Calculated properties

1. polar orthorhombic HfO₂ [Pca2₁], C-Zr pair (C_O–Zr_Hf), charge -1, spin 1/2, on the O site with 4 Hf at a mean 2.18 Å, about C1 symmetry, nucleus: O with 3 Hf at 2.14 to 2.22 Å and 1 Zr at 2.27 Å, 2.53 Å from the atom with the most spin: r2SCAN on HSE06 geometries (remark: this charge is never the stable one; the electron may be partly the host's own; in a test radical the isotropic part was over 25% off the all-electron value) isotropic ¹⁷O hyperfine coupling a -28.1 MHz, axial ¹⁷O hyperfine coupling b (A∥ = a + 2b) -9.17 MHz
2. alpha-Al₂O₃, Ca dopant on an Al site (Ca_Al), charge 0, spin 1/2, about C1 symmetry, nucleus: O with 4 Al at 1.84 to 1.98 Å, 4.92 Å from the atom with the most spin: r2SCAN on HSE06 geometries (remark: in a test radical the isotropic part was over 25% off the all-electron value) isotropic ¹⁷O hyperfine coupling a -4.33 MHz, axial ¹⁷O hyperfine coupling b (A∥ = a + 2b) -4.74 MHz